DFT results

When the reaction Ti(NMe2)4 → Ti(NMe2)3* + NMe2* (dissociative adsorption) on AlN(10$\bar{1}$0) clean surface (0.93 nm² surface cell) is calculated with r²SCAN+rVV10, the new Ti-N bond length in the product is 2.05 Å and the new N-Al bond length in the product is 1.89 Å.